Within DFT-r2SCAN, Tl6UO12 (space group R-3) (temperature: 300) is found to have a relative coherence contribution to the lattice thermal conductivity at 300 K (r2SCAN) of 29 % and a four-phonon contribution to the total scattering rate of heat-carrying phonons at 300 K (BTE, r2SCAN) of 10 %. RbNa2AgO2 (space group Pnnm) was studied in DFT-r2SCAN, where its relative coherence contribution to the lattice thermal conductivity at 300 K (r2SCAN) equals 11 %, its ratio of maximum to minimum directional lattice thermal conductivity at 300 K from the Boltzmann transport equation with the r2SCAN functional equals 1.40, its lattice thermal conductivity along the least conductive direction at 300 K (BTE, r2SCAN) equals 1.57 W m-1 K-1, its r2SCAN average phonon linewidth-to-frequency ratio at 300 K equals 3.9 %, its lattice contribution to the thermal conductivity at 300 K, maximized over direction (Boltzmann equation, r2SCAN functional) equals 2.20 W m-1 K-1 and its phonon MFP at 50% of cumulative κL at 300 K from the Boltzmann transport equation with r2SCAN equals 7.6 nm. Within DFT-r2SCAN, RbScCl2F2 (space group P4/mmm) is found to have a relative coherence contribution to the lattice thermal conductivity at 300 K (r2SCAN) of 9 %, a ratio of maximum to minimum directional lattice thermal conductivity at 300 K from the Boltzmann transport equation with the r2SCAN functional of 2.37, a lattice thermal conductivity along the least conductive direction at 300 K (BTE, r2SCAN) of 1.42 W m-1 K-1, a r2SCAN average phonon linewidth-to-frequency ratio at 300 K of 4.8 %, a lattice contribution to the thermal conductivity at 300 K, maximized over direction (Boltzmann equation, r2SCAN functional) of 3.37 W m-1 K-1 and a phonon MFP at 50% of cumulative κL at 300 K from the Boltzmann transport equation with r2SCAN of 3.7 nm. Within DFT-r2SCAN, SrGeOSe2 (space group P2_12_12_1) is found to have a relative coherence contribution to the lattice thermal conductivity at 300 K (r2SCAN) of 14 %, a ratio of maximum to minimum directional lattice thermal conductivity at 300 K from the Boltzmann transport equation with the r2SCAN functional of 1.77, a lattice thermal conductivity along the least conductive direction at 300 K (BTE, r2SCAN) of 0.84 W m-1 K-1, a r2SCAN average phonon linewidth-to-frequency ratio at 300 K of 2.4 %, a lattice contribution to the thermal conductivity at 300 K, maximized over direction (Boltzmann equation, r2SCAN functional) of 1.49 W m-1 K-1 and a phonon MFP at 50% of cumulative κL at 300 K from the Boltzmann transport equation with r2SCAN of 10.9 nm. Within DFT-r2SCAN, Cu4SnP10 (space group R3m) is found to have a relative coherence contribution to the lattice thermal conductivity at 300 K (r2SCAN) of 6 %, a r2SCAN average phonon linewidth-to-frequency ratio at 300 K of 2.2 %, a lattice contribution to the thermal conductivity at 300 K, maximized over direction (Boltzmann equation, r2SCAN functional) of 2.84 W m-1 K-1, a phonon MFP at 50% of cumulative κL at 300 K from the Boltzmann transport equation with r2SCAN of 9.1 nm, an average lattice thermal conductivity κL at 300 K without isotope scattering (Boltzmann transport equation, r2SCAN) of 2.50 W m-1 K-1 and a four-phonon contribution to the total scattering rate of heat-carrying phonons at 300 K (BTE, r2SCAN) of 15 %. LiYbAlF6 (space group P-31c) was studied in DFT-r2SCAN, where its relative coherence contribution to the lattice thermal conductivity at 300 K (r2SCAN) equals 12 %, its ratio of maximum to minimum directional lattice thermal conductivity at 300 K from the Boltzmann transport equation with the r2SCAN functional equals 1.19, its lattice thermal conductivity along the least conductive direction at 300 K (BTE, r2SCAN) equals 2.55 W m-1 K-1, its r2SCAN average phonon linewidth-to-frequency ratio at 300 K equals 5.0 %, its lattice contribution to the thermal conductivity at 300 K, maximized over direction (Boltzmann equation, r2SCAN functional) equals 3.03 W m-1 K-1 and its phonon MFP at 50% of cumulative κL at 300 K from the Boltzmann transport equation with r2SCAN equals 20.8 nm.